Calculated properties

amorphous HfO2 on amorphous SiO2, Hf atom (bonded to 6 O at 1.92 to 2.58 Å; 2.2 Å from the defect's centre; 4.7 Å into the amorphous HfO2 from the other interface) at an O vacancy (charge +2; 5.5 Å into the amorphous HfO2 from the interface) in a stack by PBEsol ΔSCF on HSE06 geometries (remark: atoms' shifts narrowly missed their lab check; one small model of the interface; the frozen core made Hf's shifts 21% too large in test molecules) -> EB(Hf 4f, with defect) − EB(Hf 4f, same atom without defect) 0.56 eV, Hf 4f chemical shift due to initial-state effects, relative to the same atom in the defect-free system 0.58 eV, Hf 4f chemical shift due to final-state effects, relative to the same atom in the defect-free system -0.02 eV
amorphous Al2O3/amorphous In3GaZn2O8 heterostructure, O atom (bonded to 2 Ga at 1.81 to 1.86 Å and 1 Zn at 1.96 Å; 4.5 Å from the defect's centre; 2.3 Å into the amorphous In3GaZn2O8 from the interface) at an O vacancy with added NH (charge 0; 1.1 Å into the amorphous In3GaZn2O8 from the interface) in a stack by PBEsol ΔSCF on HSE06 geometries (remark: atoms' shifts narrowly missed their lab check; one small model of the interface) -> O 1s XPS peak shift toward higher binding energy from the average position inside the amorphous In3GaZn2O8 before the defect is introduced 0.35 eV, O 1s binding energy shift due to initial-state effects, relative to the line averaged over the interior of the amorphous In3GaZn2O8 before the defect is introduced -0.08 eV, final-state shift ΔEFS(O 1s) vs. the mean line inside a-In3GaZn2O8 without the defect 0.43 eV
the gas-phase ion-pair formation e⁻ + PtCl2(tmeda) → PtCl(tmeda)⁺ + Cl⁻ + e⁻, tmeda: tetramethylethylenediamine by PBE0-D3(BJ)//ωB97X-D3(BJ) (remark: not checked against measurements) -> thermochemical onset at 0 K 6.35 eV
gaseous V(NtBu)I3, name: (tert-butylimido)triiodovanadium by G0W0@ωB97X-D3(BJ)//ωB97X-D3(BJ) (remark: not checked against measurements) -> binding energy of occupied level 13 counted down from the HOMO, degenerate levels counted once 16.2 eV, binding energy of occupied level 14 counted down from the HOMO, degenerate levels counted once 18.4 eV, binding energy of occupied level 15 counted down from the HOMO, degenerate levels counted once 20.6 eV, binding energy of occupied level 16 counted down from the HOMO, degenerate levels counted once 23.0 eV, binding energy of occupied level 17 counted down from the HOMO, degenerate levels counted once 23.7 eV, binding energy of occupied level 18 counted down from the HOMO, degenerate levels counted once 27.7 eV
a Ge dangling bond (backed by two Ge and one Si) near the interface of SiO2 on relaxed Si0.25Ge0.75(001), 0.5 Å into the Si0.25Ge0.75 from interface 2, total charge +1, reaction: Ge-H → bare Ge + H in a nearby bond by HSE06 (remark: one path at one site in one model; this method missed its lab check) -> transition-state energy relative to the neutral passivated site and a hole at the valence-band top of Si0.25Ge0.75 2.64 eV
clean TiN(100) surface after addition of 11.2 H/nm², recoil ejection of TiH from the surface, kick along the outward surface normal applied to TiH as a unit, 4 Ti-N and 1 Ti-H surface bonds, Ti 2.67 Å beneath the topmost atom, 0.71 nm² supercell, T = 0 K by PBEsol on r2SCAN geometries (remark: not checked against measurements) -> rigid separation energy of neutral TiH from the surface (no atoms relaxed) 9.25 eV
NTa (P-6m2, hexagonal), WC-type phase, stretched in the [2-1-13] direction under uniaxial stress conditions by r²SCAN (remark: this method missed its lab check; in r2SCAN an instability sets in before the peak) -> theoretical tensile strength, taken at the first true-stress peak 48.8 GPa, ideal strength normalized by Young's modulus 0.079
ZrO2 (Pca21), K on Zr's site by DD-RSH-CAM -> (3+/+) defect level above the top of the valence band 1.58 eV, (3+/+) defect level below the bottom of the conduction band 4.89 eV, (+/-) defect level above the top of the valence band 1.85 eV, (+/-) defect level below the bottom of the conduction band 4.63 eV
bare monoclinic HfO2(-111), O atom (bonded to H and O; donating an H bond to O) of intact adsorbed H2O2, coverage 0.76 per nm² by HSE06 ΔSCF on r2SCAN+rVV10 geometries (remark: its lab check passed, but had no case like this; at best metastable, as a reacted form is lower; less sure, as electrons probably drifted into a level that the hole pulls down) -> O 1s binding energy (referenced to the vacuum level of the adsorbate-free surface, calibrated to one measured line) 538.29 eV, O 1s binding energy shift relative to the substrate peak 2.81 eV
amorphous In-Ga-Zn oxide (In:Ga:Zn = 1:1:2), Ga atom (bonded to 4 O; to 5 O without the defect; 2.48 Å from the defect) at an O vacancy (charge 0; the missing O was bonded to 1 In, 1 Ga and 2 Zn; nearest metals Zn at 1.8 Å, In at 1.9 Å, Zn at 1.9 Å, Ga at 2.5 Å and Zn at 3.4 Å) by LAK on r2SCAN geometries (remark: such values missed their lab check; a learned potential made the glass) -> ⁷¹Ga QCC (C_Q) -18.5 MHz
α-cristobalite SiO2(101) with 4.9 × 10¹⁴ F atoms/cm², one impact of a neutral 50 eV Ar atom, incidence ⊥ surface, F 0.67 Å off the incident axis at height 0.9 Å, Si 1.21 Å off it at depth 0.6 Å, slab T = 0 K, depth from the top host atom (+ below, − above) by r2SCAN molecular dynamics (remark: one trajectory, not a mean) -> ΔE_pot at 211.2 fs 20.82 eV, ΔE_pot at 335.4 fs 18.10 eV
wurtzite BeO with 16.7% Mg on the cation sublattice, zero pressure, one Be40Mg8O48 SQS by r2SCAN+rVV10 -> average internal parameter u 0.3817